Simulation summary

- PbMg(CO3)2 (space group #148): r2SCAN+SOC valence-band spin-splitting energy 0.00 meV, coefficient α of the SOC-induced valence-band spin splitting 0.00 eV Å, conduction-electron spin splitting 0.00 meV, k-linear conduction-band spin-splitting coefficient 0.00 eV Å
- LiNbO3-type MgTiO3: r2SCAN+SOC valence-band spin-splitting energy 1 meV, conduction-electron spin splitting 15 meV